{"formula": "Fe3LaO4", "sg": "Pm-3n", "case": "fixed LaAg3O4 cell", "xc": "DFT-PBEsol", "electronic density of states near the Fermi level (within about 0.4 eV) [states/eV per atom]": 0.834, "spin polarisation in the vicinity of the Fermi level [%]": -73.62, "highest spin magnetic moment among all atomic sites [Bohr magnetons]": 3.352}
{"formula": "Ta2FeBa3O9", "sg": "P-3m1", "case": "biaxially strained by +3% in the (0001) plane", "xc": "optB88-vdW", "electronic density of states near the Fermi level (within about 0.4 eV) [states/eV per atom]": 0.211, "spin polarisation in the vicinity of the Fermi level [%]": -100, "highest spin magnetic moment among all atomic sites [Bohr magnetons]": 3.602}